DFT results

With DFT-r2SCAN, we obtain for Ba2IrN6 (Fm-3m) (at the lattice parameters of Ba2IrO6) (remark: doubtful) a mean distance between the N site and its first-shell neighbors of 1.936 Å.